First-principles data

| Crystal | Symmetry | System | Theory | Remark | Result |
|---|---|---|---|---|---|
| N_O defect in a-Ga-Zn-O (Ga/Zn = 5/1) | - | in place of an O atom that had three Ga neighbors at 1.84, 1.86 and 2.01 Å, Fermi level at the bottom of the conduction band, with 1/2 N₂ and 1/2 O₂ as references | HISS | a learned potential made the glass; not checked against measurements, and a related check on crystals missed; a single hole may be bound too weakly; one site in one model; may include the glass's own relaxation | energy required to form the defect in charge state 0 4.51 eV |
| atomic Rh incorporated interstitially in silicon-rich a-SiN:H ([H] = 13 at.%) | - | cell average, taking the minimum-energy configuration from each cell | HSE06 on r²SCAN geometries | not checked against measurements; the glass is a bond-switching model; a charge between them is left out, as it didn't stay on the guest; inside a band | (+1/+3) CTL above the VBM -0.06 eV |
| α-cristobalite SiO2(101) with 4.9 single silanols per nm² | - | loss peak (mostly the O-H stretch of OH bonded to Hf; the lower in wavenumber of 2 such) in the infrared difference spectrum (after less before, reacting groups only, field normal to the surface, 20 cm-1 line width) of the step Hf-O-H* + SiMe3(NMe2) → Hf-O-SiMe3* + HNMe2 (earlier: HfCl4 binds at O-H and loses Cl as HCl, then H2O replaces the grafted group's Cl with OH, releasing HCl (three times)), 1.6 nm² cell | r²SCAN+rVV10 | such values missed their lab check in r2SCAN+rVV10; the product may have lower forms | harmonic vibrational frequency 3803 cm^-1 |
| amorphous In-Zn oxide (In:Zn = 1:1) | - | Zn atom (neighbours O at 1.89, 1.93, 1.99 and 2.07 Å; nearest metal Zn at 2.82 Å; 2.58 Å from the defect) at interstitial H (charge +1; as a hydroxyl; nearest metals Zn at 2.3 Å, Zn at 2.3 Å, Zn at 2.6 Å, Zn at 2.9 Å and In at 3.0 Å) | HSE06 ΔSCF on r²SCAN geometries | not checked against measurements; a learned potential made the glass; without the cell's charged background, about 0.2 eV higher per unit of positive charge | XPS chemical shift ΔE_b of the Zn 2p level relative to its mean in the defect-free film 0.25 eV |
| Si–N bond cleavage in Si(OH)₃-NHSiH₃ (silicon nitride cluster model) via acid hydrolysis with aqueous H₃O⁺ | - | no further explicit waters, etchant at 1 mol/L, associative path | LC-ωPBE-D3(BJ)/SMD//B3LYP-D4 | this method missed its lab check; the change with temperature is unreliable; with so few waters the barrier may be far off; ωB97M-V's Si-N barriers are far below those from measured etch rates | lg(k/s⁻¹) per bond from Eyring theory at 80 °C and c(etchant) = 1 mol/L 4.0; lg(k/s⁻¹) per bond from Eyring theory at 160 °C and c(etchant) = 1 mol/L 5.7 |
| hexagonal lanthana | - | La-site Y (YLa), charge -1, spin 1/2, about Cs symmetry, nucleus: Y with 7 O at 2.22 to 2.95 Å, part of the defect, 5.22 Å from the atom with the most spin | r²SCAN on HSE06 geometries | the defect's images may have set the spin's place | Voronoi spin population of the atom 0.058 electrons |
| reaction Ni(CH2CHCH2)(Cp)* → Ni(CH2CHCH)(Cp)* + H* on Si-terminated NiSi2(111) precovered with 7.8 Cl per nm² | - | slab cell with a surface area of 1.15 nm² | rev-vdW-DF2 | this method missed its lab check on clean surfaces' barriers; the surface itself rearranges; the layer rearranges into a higher form than its reference, and a lower one may exist | activation energy from the adsorbed reactant 2.24 eV; TS energy vs. gas-phase reactant 1.57 eV |
| pristine (0001) facet of α-phase Al₂O₃ | - | C atom (bonded to 2 H, N and C; 3.3 Å above the adsorbate-free surface's top heavy atom; one of 2 alike) of intact adsorbed Ta(NtBu)(NEt2)3, at a coverage of 0.73/nm² | PBEsol ΔSCF on r²SCAN+rVV10 geometries | not checked against measurements; partly dissociated, with a bond stretched by over 18% | core-level C 1s binding-energy shift (relative to C bonded to 2 H, N and C in gaseous Ta(NtBu)(NEt2)3, a mean over 6 such atoms) -0.07 eV |
| m-hafnia | - | W-vacancy pair (WHf–VHf), charge -1, spin 1/2, about C1 symmetry, nucleus: O with 2 Hf at 2.11 to 2.22 Å, with the most spin | r²SCAN on HSE06 geometries | this charge is never the stable one; in a test radical the isotropic part was over 25% off the all-electron value | Fermi contact hyperfine coupling a_iso of ¹⁷O -94.6 MHz; ¹⁷O dipolar hyperfine coupling T (A∥ = a_iso + 2T) -125 MHz |
| 4H-silicon carbide | - | S-O pair (S_C–Oᵢ), 4H polytype, charge +1, spin 1/2, on the quasi-cubic site of C, about C1 symmetry, nucleus: C with 3 Si at 1.80 to 1.90 Å, with the most spin | DD-PBE0 on HSE06 geometries | this charge is never the stable one | isotropic ¹³C hyperfine coupling constant 67.8 MHz; anisotropic ¹³C HFC A_aniso (A∥ = A_iso + 2A_aniso) 57.2 MHz; Voronoi spin population of the atom 0.595 electrons |
| SnCl₄·(CH₃)₃CNH₂ adduct preceding gas-phase protolysis to Sn((CH₃)₃CNH)Cl₃ and HCl | - | S = 0 | ωB97X-D3(BJ) | - | Sn–Cl distance (bond broken in the reaction) 2.33 Å; Sn-Cl Mayer bond order (bond broken by the reaction) 0.93; H–N distance (bond broken in the reaction) 1.02 Å; H-N Mayer bond order (bond broken by the reaction) 0.95; r(Sn–N) for the bond made in the reaction 2.34 Å; bond order (Mayer) of the Sn–N bond formed on going from reactants to products 0.47 |
| 2H-tungsten disulfide | P6₃/mmc, #194 | N-vacancy pair (NS–VS), 2H, lattice fixed at experiment, q = -1, C1 | RPBE | - | average distance between the defect N atom and 3 neighboring W atoms 2.032 Å |
| RhCl₃ on the Al/Rh-terminated (110) surface of RhAl at an initial Cl coverage of 5.9 atoms nm⁻² | - | slab cell with a surface area of 1.01 nm² | optB88-vdW//rev-vdW-DF2 | the same calculation in rev-vdW-DF2 missed its lab check on clean surfaces; an adsorbed state may be short-lived; it may split as it lands | shift in adsorption energy vs. the clean surface (positive if weaker) 1.43 eV |
| amorphous In-Zn-O with In:Zn = 1:5 | - | O atom (neighbours Zn at 1.91 Å (which has 4 O), Zn at 1.96 Å (4 O), Zn at 2.02 Å (4 O), Zn at 2.02 Å (3 O); 2.6 Å from the defect) at an O vacancy holding one H (charge -1; as H on metal; the missing O was bonded to 4 Zn; nearest metals Zn at 1.7 Å, Zn at 1.8 Å, Zn at 1.9 Å, Zn at 2.1 Å and Zn at 3.2 Å) | LAK on r²SCAN geometries | such values missed their lab check; a learned potential made the glass; it may ionize in a larger cell; metals trap two of the electrons, and in HSE06 such forms are almost never as stable as charge +1; the sign means little, as η is near 1 | ¹⁷O quadrupole coupling constant (C_Q) -2.38 MHz; asymmetry parameter of the nuclear quadrupole interaction 0.98 |
| osmium | P6₃/mmc, #194 | As solute atom at an Os lattice site near the I2 SF on (0001) | PBEsol on r²SCAN geometries | not checked against measurements; the reference site may not be converged | segregation energy at the site closest to the fault plane (negative = bound) -0.717 eV |
| slab of Pca2_1 Hf₀.₅Zr₀.₅O₂(001) in contact on both sides with the Si face of short-circuited CoSi₂(001) electrodes | - | 8 cation planes thick, ordered alloy, fluorite-type CoSi2 strained to fit the film, abrupt single-domain model, polarization counted from cubic fluorite, with 1/2 O added and 1/2 H added for each outermost cation at its top interface, polarized toward the top interface | r²SCAN+rVV10 | the same calculation in HSE06 missed its lab check; the electrode is strained by up to 5.1%; an electrode reconstructed; electrons in the film probably pin an interface's barrier | electron barrier height for polarization directed away from the interface 1.40 eV; electron injection barrier at the electrode to which the polarization points 0.38 eV; Schottky barrier for holes Φ_Bp (P away from the contact) 3.18 eV; Φ_p (P pointing toward the interface) 4.20 eV |
| gas-phase dissociative ionization e⁻ + Ta(CH2SiMe3)Cl4 → Ta(CH2SiMe3)Cl3⁺ + Cl + 2 e⁻ | - | - | r²SCAN-D4//ωB97X-D3(BJ) | not checked against measurements | thermodynamic energy threshold E_thr at 0 K 10.30 eV |
| reaction AlCl₂* + CuCl* → AlCl₃* + Cu* on Al/Cu-terminated θ-CuAl₂(101) | - | - | r²SCAN+rVV10//rev-vdW-DF2 | this method puts whole depositions too far uphill | ΔE of reaction with adsorbates at infinite separation -0.20 eV |
| O₂(ads) → 2 O(ads) on Rh(211) covered with 2.8 CH₂CHCH₂ nm⁻² | - | slab cell with a surface area of 1.07 nm² | RPBE//rev-vdW-DF2 | the layer rearranges into a higher form than its reference, and a lower one may exist | E_a of the reverse step, with the products adsorbed apart as the reference 1.97 eV |
| a regular Hf-O bond near the interface of orthorhombic Hf0.5Zr0.5O2(100) on amorphous SiO2 | - | 0.2 Å into the orthorhombic Hf0.5Zr0.5O2 from interface 1, total charge 0, reaction: among the atoms of Hf-O + HF, a step that breaks Zr-O, Hf-O, Hf-O, Hf-O, Si-O and F-H and forms Zr-O, Hf-O, Hf-O, Si-F and O-H | HSE | one path at one site in one model; a more direct path may be much lower; an end point may not be fully relaxed; not checked against measurements | transition-state energy relative to the isolated neutral site and gas-phase HF 1.22 eV |
| pristine RuAl(110) | - | ordered monolayer of the thiol C7H8S (R-SH → RS* + ½ H2, R = benzyl), areal density 3.19 nm⁻², 2-molecule supercell | BEEF-vdW on rev-vdW-DF2 geometries | not checked against measurements; r2SCAN+rVV10's magnetism here may be an artefact; a ring has leant over, and binds through its carbons | energy change per molecule on reaction of the gas with the uncoated surface (negative if energy is released) -2.01 eV |
| PF₃ adsorbed on Si-terminated PtSi(011) (axes b < a < c) with 10.1 Si per nm² adsorbed beforehand | - | slab cell with a surface area of 1.58 nm² | rev-vdW-DF2 | - | net adsorbate charge (Bader partitioning of the electron density) -0.09 e; ΔWF on adsorption 0.30 eV; highest harmonic wavenumber of the adsorbate 796 cm^-1 |
| isolated Ru adatom on monolayer WSe₂ under 1.5% biaxial tensile strain | - | - | transition-state theory on rev-vdW-DF2 with r²SCAN+rVV10's prefactor | the same calculation in r2SCAN+rVV10 missed its lab check on barriers | surface-diffusion hop rate per path, lowest-barrier direction, 25 °C 9e-06 s⁻¹; surface-diffusion hop rate per path, lowest-barrier direction, 100 °C 0.042 s⁻¹; surface-diffusion hop rate per path, lowest-barrier direction, 250 °C 650 s⁻¹; surface-diffusion hop rate per path, lowest-barrier direction, 400 °C 140000 s⁻¹ |
| InGaZnO4 | P2/m | Li on Zn's site next to Sn on Ga's site, Ga and Zn ordered in rows, charge +1, spin 1/2, about C1 symmetry, nucleus: O with 2 Ga at 1.91 to 2.12 Å and 2 Zn at 1.97 to 2.01 Å, 2.69 Å from the atom with the most spin | HSE | - | smallest-magnitude principal value of the ¹⁷O hyperfine tensor 0.63 MHz; intermediate-magnitude principal value of the ¹⁷O hyperfine tensor 0.71 MHz; ¹⁷O HFC principal value A_ii (greatest in magnitude) -21.4 MHz; core-polarisation term of the isotropic ¹⁷O HFCC 5.94 MHz |